HfO$_2$ in Pca2$_1$, orthorhombic, Ti$_\text{Hf}$, charge +2, spin 1, about C1 symmetry, nucleus: O with 1 Ti at 2.07 Å, 2 Hf at 2.14 to 2.31 Å and 1 O at 2.24 Å, 2.62 Å from the atom with the most spin | HSE06 (remark: a lower, rearranged state exists; the electron may be partly the host's own) | ¹⁷O Fermi contact term -33.4 MHz | anisotropic part b of the ¹⁷O hyperfine interaction (A∥ = a$_{iso}$ + 2b) -38.7 MHz | quadrupolar coupling constant χ of oxygen-17 -6.81 MHz | asymmetry parameter of the electric-field-gradient (EFG) tensor 0.14 | local spin population from Voronoi analysis 0.527 electrons | spin-up minus spin-down s occupation in the atom's PAW sphere 0.012 electrons